Within r2SCAN + a Boltzmann size-effect model, FeB-type TiSi [Pnma] ((100) top surface, current in that plane and perpendicular to [010], single crystal with fully diffuse surfaces) (remark: not checked against measurements; its bulk resistivity comes from a calculation that missed its lab check) is found to have a 295 K resistivity of a 5 nm-thick film of 45.4 micro-ohm cm, a 295 K resistivity of a 10 nm-thick film of 33.7 micro-ohm cm and a 295 K resistivity of a 20 nm-thick film of 27.1 micro-ohm cm.

intermetallic LiAg₂Al [Fm-3m] (orientation-averaged, single crystal, diffuse surface scattering (p = 0)) was studied in PBEsol + a Boltzmann size-effect model (remark: not checked against measurements; its bulk resistivity comes from a calculation that missed its lab check), where its 295 K resistivity of a 5 nm-thick film equals 12.3 micro-ohm cm, its 295 K resistivity of a 10 nm-thick film equals 8.67 micro-ohm cm, its 295 K resistivity of a 20 nm-thick film equals 6.65 micro-ohm cm and its 295 K resistivity of a 50 nm-thick film equals 5.37 micro-ohm cm.

Within r2SCAN + a Boltzmann size-effect model, B2 RhBe ((111)-oriented single crystal, current in the (111) plane at 90° to [10-1], completely diffuse boundary scattering at the surfaces) (remark: not checked against measurements; its bulk resistivity comes from a calculation that missed its lab check) is found to have a 295 K resistivity of a 5 nm-thick film of 11.5 micro-ohm cm, a 295 K resistivity of a 10 nm-thick film of 8.80 micro-ohm cm and a 295 K resistivity of a 20 nm-thick film of 7.33 micro-ohm cm.

rock-salt TaC [Fm-3m] ((111) top surface, current along [10-1], single crystal with fully diffuse surfaces) was studied in r2SCAN + a Boltzmann size-effect model (remark: not checked against measurements; its bulk resistivity comes from a calculation that missed its lab check; the phonons aren't converged), where its 295 K resistivity of a 5 nm-thick film equals 28.8 micro-ohm cm, its 295 K resistivity of a 10 nm-thick film equals 24.6 micro-ohm cm and its 295 K resistivity of a 20 nm-thick film equals 22.7 micro-ohm cm.

Within r2SCAN + a Boltzmann size-effect model, L21 Rh₂CuSn (orientation-averaged, single crystal, diffuse surface scattering (p = 0)) (remark: not checked against measurements; its bulk resistivity comes from a calculation that missed its lab check) is found to have a 295 K resistivity of a 5 nm-thick film of 16.8 micro-ohm cm, a 295 K resistivity of a 10 nm-thick film of 11.3 micro-ohm cm, a 295 K resistivity of a 20 nm-thick film of 8.14 micro-ohm cm and a 295 K resistivity of a 50 nm-thick film of 6.02 micro-ohm cm.

intermetallic LiPd [P-6m2] ((0001)-oriented single crystal, current in the (0001) plane at 90° to [11-20], completely diffuse boundary scattering at the surfaces) was studied in r2SCAN + a Boltzmann size-effect model (remark: not checked against measurements; its bulk resistivity comes from a calculation that missed its lab check), where its 295 K resistivity of a 5 nm-thick film equals 4.35 micro-ohm cm, its 295 K resistivity of a 10 nm-thick film equals 3.39 micro-ohm cm and its 295 K resistivity of a 20 nm-thick film equals 2.87 micro-ohm cm.

Within r2SCAN + a Boltzmann size-effect model, dihafnium silicide [I4/mcm] (single-crystalline, (101) top surface, I ∥ [11-1], specularity parameter p = 0 at all surfaces) (remark: not checked against measurements; its bulk resistivity comes from a calculation that missed its lab check) is found to have a 295 K resistivity of a 5 nm-thick film of 64.4 micro-ohm cm, a 295 K resistivity of a 10 nm-thick film of 47.1 micro-ohm cm and a 295 K resistivity of a 20 nm-thick film of 37.7 micro-ohm cm.

intermetallic LiRhGa₂ [Fm-3m] (orientation-averaged, single crystal, diffuse surface scattering (p = 0)) was studied in RPBE + a Boltzmann size-effect model (remark: not checked against measurements; its bulk resistivity comes from a calculation that missed its lab check), where its 295 K resistivity of a 5 nm-thick film equals 29.1 micro-ohm cm, its 295 K resistivity of a 10 nm-thick film equals 25.1 micro-ohm cm, its 295 K resistivity of a 20 nm-thick film equals 23.1 micro-ohm cm and its 295 K resistivity of a 50 nm-thick film equals 22.0 micro-ohm cm.

Within r2SCAN + a Boltzmann size-effect model, face-centered cubic aluminium ((001)-oriented single crystal, current in the (001) plane at 90° to [110], completely diffuse boundary scattering at the surfaces) is found to have a 295 K resistivity of a 5 nm-thick film of 7.88 micro-ohm cm, a 295 K resistivity of a 10 nm-thick film of 5.29 micro-ohm cm and a 295 K resistivity of a 20 nm-thick film of 3.79 micro-ohm cm.

Within r2SCAN + a Boltzmann size-effect model, Ti3SiC2 [P63/mmc] (averaged over orientations, single crystal with fully diffuse surfaces) (remark: not checked against measurements; its bulk resistivity comes from a calculation that missed its lab check) is found to have a 295 K resistivity of a 5 nm-thick film of 34.8 micro-ohm cm, a 295 K resistivity of a 10 nm-thick film of 27.2 micro-ohm cm, a 295 K resistivity of a 20 nm-thick film of 23.1 micro-ohm cm and a 295 K resistivity of a 50 nm-thick film of 20.8 micro-ohm cm.

CrB-type calcium monosilicide (orientation-averaged, single crystal, diffuse surface scattering (p = 0)) was studied in r2SCAN + a Boltzmann size-effect model (remark: not checked against measurements; its bulk resistivity comes from a calculation that missed its lab check), where its 295 K resistivity of a 5 nm-thick film equals 80.8 micro-ohm cm, its 295 K resistivity of a 10 nm-thick film equals 62.2 micro-ohm cm, its 295 K resistivity of a 20 nm-thick film equals 52.2 micro-ohm cm and its 295 K resistivity of a 50 nm-thick film equals 46.2 micro-ohm cm.

Within r2SCAN + a Boltzmann size-effect model, tetragonal pentatungsten trisilicide ((110)-oriented single crystal, current in the (110) plane at 90° to [001], completely diffuse boundary scattering at the surfaces) (remark: not checked against measurements; its bulk resistivity comes from a calculation that missed its lab check) is found to have a 295 K resistivity of a 5 nm-thick film of 56.2 micro-ohm cm, a 295 K resistivity of a 10 nm-thick film of 50.3 micro-ohm cm and a 295 K resistivity of a 20 nm-thick film of 47.5 micro-ohm cm.

Within PBEsol + a Boltzmann size-effect model, Heusler Ni₂ScAl (orientation-averaged, single crystal, diffuse surface scattering (p = 0)) (remark: not checked against measurements; its bulk resistivity comes from a calculation that missed its lab check) is found to have a 295 K resistivity of a 5 nm-thick film of 23.3 micro-ohm cm, a 295 K resistivity of a 10 nm-thick film of 17.8 micro-ohm cm, a 295 K resistivity of a 20 nm-thick film of 15.2 micro-ohm cm and a 295 K resistivity of a 50 nm-thick film of 13.7 micro-ohm cm.

Within r2SCAN + a Boltzmann size-effect model, 9R Li [R-3m] ((0001) top surface, current in that plane and perpendicular to [11-20], single crystal with fully diffuse surfaces) is found to have a 295 K resistivity of a 5 nm-thick film of 19.9 micro-ohm cm, a 295 K resistivity of a 10 nm-thick film of 14.8 micro-ohm cm and a 295 K resistivity of a 20 nm-thick film of 12.0 micro-ohm cm.

Within r2SCAN + a Boltzmann size-effect model, B2 IrAl [Pm-3m] ((110)-oriented single crystal, current in the (110) plane at 90° to [001], completely diffuse boundary scattering at the surfaces) (remark: not checked against measurements; its bulk resistivity comes from a calculation that missed its lab check) is found to have a 295 K resistivity of a 5 nm-thick film of 22.8 micro-ohm cm, a 295 K resistivity of a 10 nm-thick film of 15.1 micro-ohm cm and a 295 K resistivity of a 20 nm-thick film of 10.4 micro-ohm cm.

Within r2SCAN + a Boltzmann size-effect model, epsilon-Au₃In ((100)-oriented top face, current lying in the (100) plane and normal to [001], single-crystalline, specularity p = 0, a axis shorter than b) (remark: not checked against measurements; its bulk resistivity comes from a calculation that missed its lab check) is found to have a 295 K resistivity of a 5 nm-thick film of 20.1 micro-ohm cm, a 295 K resistivity of a 10 nm-thick film of 16.5 micro-ohm cm and a 295 K resistivity of a 20 nm-thick film of 14.3 micro-ohm cm.